- tetragonal ordered Ca<sub>0.5</sub>Sr<sub>0.5</sub>O<sub>2</sub> [I422], (100) surface plane, d<sub>slab</sub> = 12.1 Å: PBE0@PBE calculated lowest direct band-gap energy E<sub>dir</sub> 4.741 eV